First-principles data

## Mg₃Cu₂Zn₂P₄ (space group No. 164)
PBEsol results
DOS within ~0.4 eV of EF: 0.075 states/eV per atom

## MnCo₄Ge₆ (space group No. 121)
vdW-DF-cx results
DOS within ~0.4 eV of EF: 0.428 states/eV per atom
spin polarisation of the electronic states near the Fermi level: -18.51 %
maximum site-projected spin moment: 3.885 μB

## TiWRu₃Co₂Ni (space group No. 24), at 8 GPa
SCAN results
DOS within ~0.4 eV of EF: 0.869 states/eV per atom

## CoRu₅Sn₆ (space group No. 12), +2.4% biaxial strain in the (001) plane, other dimensions held
r2SCAN results
DOS within ~0.4 eV of EF: 0.642 states/eV per atom
spin polarisation of the electronic states near the Fermi level: -35.51 %
maximum site-projected spin moment: 1.959 μB